[r2SCAN+rVV10] Al2ZnO4 spinel [Fd-3m, no. 227], Ni_Al center, 1 of 16 replaced (remark: doubtful: the run may have ended in a false, metastable or unconverged electronic or spin state): computed energy separation between the highest filled and lowest empty states = 0.000 eV
[r2SCAN+SOC] Ga3NbZr4 [I4/mcm, no. 140], (101) surface plane, 11.7 Å thick film: E_vac − EF = 3.68 eV
[r2SCAN meta-GGA] Ge2Si [P21], neutral Si vacancy (site 1 of 2), 24-atom cell: computed energy separation between the highest filled and lowest empty states = 0.000 eV
[r2SCAN meta-GGA] AlPtCa [P4/nmm, no. 129], (100) surface plane, 6.3 Å thick film: E_vac − EF = 3.38 eV
[PET-OMat-S (machine-learned potential)] Hf3SSe2Te3 [R3, no. 146] (remark: doubtful: it includes the strain energy of another functional's geometry): ΔEf = -1.12 eV atom⁻¹
[WC] NiPd5 [P4/mmm, no. 123], (101) surface plane, 7.9 Å thick film: N(E) within ~0.2 eV of EF = 2.024 states/eV per atom, spin polarization around the Fermi energy = -38.71 %, largest on-site spin moment = 0.968 μB
[optPBE-vdW] AlY3Se2, (001) thin film, ca. 13 Å thick, in the ordered crystal's own setting, outermost Y sites occupied by Sc: E_vac − EF = 3.50 eV
[HLE17] ordered Sr0.5Ca0.5Ag [P4/mmm, no. 123], (110) surface plane, 8.0 Å thick film (remark: doubtful): N(E) within ~0.2 eV of EF = 0.783 states/eV per atom
[DFT (PBEsol)] Ti3Nb2C5 [C2/m, no. 12], neutral Nb_Ti center (site 1 of 2), 30-atom host supercell, chemical potentials taken from the elemental phases: ΔEf = 0.63 eV
[r2SCAN meta-GGA] FeRu5Sc6 [C2/m, no. 12], Pd_Ru center (site 1 of 3), 1 of 10 replaced: ΔE_sub = -1.12 eV
[SevenNet-l3i5+D3(BJ) (machine-learned potential)] ZnIn2TiO6 [R3], neutral In vacancy (site 2 of 2), 40-atom cell, from the pure elements: ΔEf = 7.32 eV
[DFT (PBEsol)] Sc3Sn [Pm-3m]: cell length a = 4.441 angstrom, crystal density = 4.807 g/cc, average nearest-neighbor distance = 3.140 angstrom, minimum nearest-neighbour distance = 3.140 angstrom
[DFT (PBEsol)] Cu4LaAsP2 [P4/nmm, no. 129]: N(E) within ~0.4 eV of EF = 0.188 states/eV per atom
[DFT (PBEsol)] Ni5Pd4 [I4/mmm, no. 139]: N(E) within ~0.4 eV of EF = 1.453 states/eV per atom, spin polarization around the Fermi energy = -59.95 %, arithmetic mean of the Voigt and Reuss shear moduli = 84.92 GPa, VRH-averaged elastic modulus E = 224.8 GPa, elastic stiffness constant C11 = 348.9 GPa, elastic stiffness constant C12 = 112.7 GPa
[DFT (PBEsol)] Au2RbPSe4 [I222, no. 23]: direction-averaged hole mass mh (harmonic mean) = 0.459 m_0
[DFT (PBEsol)] MnLiTlRbH6 [P3m1, no. 156]: N(E) within ~0.4 eV of EF = 0.257 states/eV per atom, spin polarization around the Fermi energy = -98.71 %, highest Γ-point phonon frequency of the simulation cell = 1631 cm^-1, largest on-site spin moment = 1.671 μB, enthalpy of mixing ΔH_mix from the P-3m1 end members Tl2LiMnH6 and Rb2LiMnH6 = 0.900 meV per atom